{"formula": "La-doped tetragonal (P42/nmc) ZrO2 with La on 6.25% of cation sites and compensating vacancies on 1.56% of O sites", "case": "film constrained in plane to the (001) net of the polar phase, biaxially strained by -3%, own lowest-energy orientation, alloy modeled by one Zr30La2O63 SQS", "xc": "r²SCAN+rVV10", "effective coordination number of La": 7.2, "mean bond length of La [Å]": 2.397, "effective coordination number of Zr": 6.5, "mean bond length of Zr [Å]": 2.132, "effective coordination number of O": 3.2, "mean bond length of O [Å]": 2.140}
{"formula": "Hf0.5Zr0.5O2 (polar orthorhombic Pca2₁) doped with La on 6.25% of the cation sublattice and charge-balanced by vacancies on 1.56% of O sites", "case": "film constrained in plane to the (001) net of the polar phase, biaxially strained by +2%, own lowest-energy orientation, alloy modeled by one Hf15Zr15La2O63 SQS", "xc": "r²SCAN+rVV10", "effective coordination number of La": 6.5, "mean bond length of La [Å]": 2.404, "effective coordination number of Hf": 6.6, "mean bond length of Hf [Å]": 2.139, "effective coordination number of Zr": 6.4, "mean bond length of Zr [Å]": 2.146}
{"formula": "antipolar orthorhombic (Pbca) Hf0.5Zr0.5O2 with La on 12.5% of the cation sites, Ti on 6.25% of the cation sites and compensating vacancies on 3.12% of the O sites", "case": "stress-free, one quasi-random Hf13Zr13La4Ti2O62 cell", "xc": "r²SCAN+rVV10", "effective coordination number of La": 7.2, "mean bond length of La [Å]": 2.436, "effective coordination number of Hf": 6.6, "mean bond length of Hf [Å]": 2.127, "effective coordination number of Zr": 6.5, "mean bond length of Zr [Å]": 2.139}
{"formula": "La-doped monoclinic HfO2 (P21/c) with 6.25% of cation sites doped, charge-compensating O vacancies on 1.56% of O sites and uncompensated O vacancies on a further 1.56%", "case": "σ = 0, single SQS configuration, Hf30La2O62", "xc": "r²SCAN+rVV10", "effective coordination number of La": 5.5, "mean bond length of La [Å]": 2.381, "effective coordination number of Hf": 6.6, "mean bond length of Hf [Å]": 2.126, "effective coordination number of O": 3.4, "mean bond length of O [Å]": 2.131}